{"compound": "NaCuHgGeS₄", "space_group": "No. 5", "method": "DFT-HSE06", "formation energy referenced to the I4̄2m phases of Na₂HgGeS₄ and Cu₂HgGeS₄ [meV/atom]": 19.12}